First-principles data

polar orthorhombic HfO2 [Pca21], Sr(Hf)–Sr(Hf) center, charge 0, spin 1, about C1 symmetry, nucleus: Hf with 7 O at 2.02 to 2.27 Å, 4.01 Å from the atom with the most spin / DD-PBE0 on HSE06 geometries (remark: the electron may be partly the host's own; the isotropic part lacks core polarization) / isotropic ¹⁷⁷Hf hyperfine coupling a: 12.5 MHz / axial ¹⁷⁷Hf hyperfine coupling b (A∥ = a + 2b): 2.99 MHz